{"formula": "Al3AuOs2", "sg": "P4/mmm", "xc": "r²SCAN", "cell volume per atom [Å³ per atom]": 14.2}